First-principles data

With PBE+D3(BJ), we obtain for PbSnAs2 (R3m) (fixed PbGeAs2 cell) a density of states within about 0.2 eV of the Fermi level of 0.214 states/eV per atom and a mean Fermi velocity of 3.828 10⁵ m/s.
Calculations on FeCrSi2 (P21) (uniaxially strained by +3% along [100], zero transverse strain) with rSCAN yield a density of states within about 0.2 eV of the Fermi level of 0.618 states/eV per atom, a spin polarisation near the Fermi level of -44.56 % and a largest spin moment on one atom of 1.128 μB.
With WC, we obtain for MnTe (P63/mmc) (biaxially strained by +1% in the (0001) plane) (remark: doubtful) a density of states within about 0.2 eV of the Fermi level of 0.384 states/eV per atom.
With vdW-DF-cx, we obtain for HfTaTi2Si4 (Pmmm) a density of states within about 0.2 eV of the Fermi level of 0.563 states/eV per atom.
With PW91, we obtain for Mo2Ru3 (P-3m1) a density of states within about 0.2 eV of the Fermi level of 1.008 states/eV per atom.
With DFT-r2SCAN, we obtain for Cu2In3 (C2/m) (under 5 GPa) a density of states within about 0.2 eV of the Fermi level of 0.321 states/eV per atom.
With DFT-r2SCAN, we obtain for CrCoNi2B4 (Pm) (biaxially strained by +1.5% in the (001) plane) a density of states within about 0.2 eV of the Fermi level of 0.421 states/eV per atom.
Calculations on AgAl (P-6m2) (+1.6% axial strain in the [0001] direction) with SCAN yield a density of states within about 0.2 eV of the Fermi level of 0.248 states/eV per atom and a mean Fermi velocity of 10.10 10⁵ m/s.
With RPBE, we obtain for AgCu2Sn (P-6m2) a density of states within about 0.2 eV of the Fermi level of 0.338 states/eV per atom and a mean Fermi velocity of 8.983 10⁵ m/s.
With DFT-PBEsol, we obtain for Ni5PdGe2Si (Amm2) (under 3 GPa) a density of states within about 0.2 eV of the Fermi level of 0.279 states/eV per atom.
With optB86b-vdW, we obtain for PdNiGe2 (Pmn21) (biaxially strained by -0.8% in the (010) plane) a density of states within about 0.2 eV of the Fermi level of 0.284 states/eV per atom, an energy relative to the unstrained cell of 0.894 meV/atom and a mean in-plane stress, positive in tension of -1.014 GPa.
Calculations on ZrTi4N5 (I4/m) (biaxially strained by +2% in the (001) plane) with rSCAN yield a density of states within about 0.2 eV of the Fermi level of 0.451 states/eV per atom.
Calculations on La2Co3AuSi4 (P-4m2) with DFT-PBE yield a density of states within about 0.2 eV of the Fermi level of 0.650 states/eV per atom, a spin polarisation near the Fermi level of 14.00 % and a largest spin moment on one atom of 1.116 μB.
With revPBE, we obtain for Ru3Co2Al5 (P2/m) (uniaxially strained by +1.5% along [100], zero transverse strain) a density of states within about 0.2 eV of the Fermi level of 0.650 states/eV per atom.
With DFT-PBE, we obtain for η-AuSn4 (Ccce) (+1.6% biaxial strain in the (010) plane) a density of states within about 0.2 eV of the Fermi level of 0.449 states/eV per atom and a mean in-plane stress, positive in tension of 0.802 GPa.
Calculations on B2 FeSi with LAK (remark: doubtful) yield a density of states within about 0.2 eV of the Fermi level of 0.098 states/eV per atom.
With r2SCAN+rVV10, we obtain for PbZrNAs (P3m1) (on the lattice of PbVNAs) a density of states within about 0.2 eV of the Fermi level of 0.349 states/eV per atom and a mean Fermi velocity of 8.013 10⁵ m/s.
With r2SCAN+rVV10, we obtain for PdNi3GeSi3 (Pm) a density of states within about 0.2 eV of the Fermi level of 0.304 states/eV per atom.
Calculations on LiVS2 (P-3m1) with rev-vdW-DF2 yield a density of states within about 0.2 eV of the Fermi level of 0.428 states/eV per atom and a mean Fermi velocity of 3.004 10⁵ m/s.
With DFT-PBEsol, we obtain for TiHfCN (P4/mmm) (biaxially strained by -1% in the (001) plane) a density of states within about 0.2 eV of the Fermi level of 0.273 states/eV per atom, a mean Fermi velocity of 7.060 10⁵ m/s, an energy relative to the unstrained cell of 4.995 meV/atom and a mean in-plane stress, positive in tension of -7.538 GPa.
Calculations on Pt2PAsSe6 (Cm) with TPSS yield a density of states within about 0.2 eV of the Fermi level of 0.568 states/eV per atom.
Calculations on Mo2Nb2CN3 (I4/mmm) (at 10 GPa) with DFT (LDA) yield a density of states within about 0.2 eV of the Fermi level of 0.559 states/eV per atom.
With rev-vdW-DF2, we obtain for VWN2 (Pmn21) a density of states within about 0.2 eV of the Fermi level of 0.698 states/eV per atom.
With DFT-r2SCAN, we obtain for HfCoPtSi2 (Cmme) (fixed HfCoNiSi2 cell) a density of states within about 0.2 eV of the Fermi level of 0.418 states/eV per atom.